DFT results

formula, space group, system, functional, result
Sn₅Se₆, "R3̄m, No. 166", -, vdW-DF-cx, density of states within about 0.4 eV of the Fermi level 0.436 states/eV per atom
GaFeI₆, "Cm, No. 8", at 2 GPa, rev-vdW-DF2, volume 35.1 Å³ per atom
CdNa₂SiSe₄, "I4̄2m, No. 121", -, PET-MAD-S 1.6 (machine-learned potential), shear modulus (Hill average) 5.73 GPa; Young's modulus (Hill average) 16.27 GPa; elastic constant C11 42.30 GPa; elastic constant C12 34.36 GPa; elastic constant C13 23.72 GPa; elastic constant C33 52.01 GPa
ZrGa2F8, C2/m, -, r²SCAN, volume 14.0 Å³ per atom
ZnSnSe₂, -, "isolated sheet, biaxial strain ε∥ = +3.6%", PBEsol+D3(BJ), computed band gap 0.85 eV
Al₄Co₃Ag, "P4/mmm, No. 123", -, PBEsol, bulk modulus 159 GPa
ordered PdSe₀.₈₇₅S₀.₁₂₅, "P1, No. 1", at 3 GPa, MACE-MPA-0 (machine-learned potential), volume 19.9 Å³ per atom
CoRhRu, "P3m1, No. 156", -, PBEsol+DMFT, largest lasting moment of a d shell in the paramagnet 0.990 μB; largest instantaneous moment of a d shell 1.732 μB; mass enhancement of the quasiparticles 1.933